DFT results

crystal & space group & method & BSE binding energy of the lowest singlet exciton [eV] \\
\hline
Ba2PdTiO6 & Fm-3m & the Bethe-Salpeter equation (on r2SCAN's bands) & 0.151 \\